DFT results

We ran r²SCAN on YZr2 (space group Cmcm, No. 63) (remark: metallic, and in good metals electrons carry most of the heat) and found that its bulk over shear modulus is 2.24, its longitudinal sound speed is 4.30 km/s, its transverse sound speed is 2.28 km/s, its mean sound speed is 2.54 km/s, its Debye temperature is 255 K and its minimum lattice thermal conductivity is 0.56 W/(m K).